HSE06 run on cubic diamond (carbon), pair made of a substitutional Mg dopant and a substitutional Al dopant, charge +1, spin 1, about C3v symmetry, nucleus: Al with 9 C at 1.78 to 2.11 Å and 1 Mg at 2.12 Å, part of the defect, 3.63 Å from the atom with the most spin (remark: the isotropic part lacks core polarization) finished: smallest-magnitude principal component of A(²⁷Al) = -4.88 MHz, ²⁷Al principal hyperfine constant A_ii (middle in magnitude) = -4.96 MHz, ²⁷Al principal hyperfine constant A_ii (largest in magnitude) = -4.96 MHz